HSE06 gives CaMgSn2O6 in No. 38 (1 + 1 superlattice) a mean distance from Mg to its 8 nearest neighbours of 2.368 Å.